First-principles data

NiAuF6 (C2/c) by r2SCAN+U => absolute value of the spin moment μS at the Ni site (SOC included) 1.66 Bohr magnetons, absolute value of the spin moment μS at the Au site (SOC included) 0.36 Bohr magnetons, net μ_spin (SOC) 1.02 μB per formula unit
Mg4CoO5 (P-1) by r2SCAN+U shifted to the HSE06 gap => direct absorption onset at α = 1 μm⁻¹ 4.48 eV, calculated absorption onset relative to the band gap 0.01 eV, direct absorption onset at α = 10 μm⁻¹ 6.47 eV, absorption coefficient at 589 nm from direct transitions 0.00 per μm, limiting efficiency of a 0.5-micrometre-thick solar cell based on the direct absorption spectrum 0.0 %